crystal	system	theory	remark	transition-state energy referenced to the reactants at infinite separation [eV]
uncovered cubic TaN(100) in a distorted form	reaction Mo(C6H6)2 → C12H11Mo* + H* (by C-H scission, on the surface's metal atoms), 1.54 nm² periodic slab model	rev-vdW-DF2//r2SCAN+rVV10	r2SCAN+rVV10 missed its lab check on barriers; a structure isn't fully relaxed; its electronic state is in doubt; the ideal slab's distortion is peculiar to this cell; the saddle may be that of another motion	0.74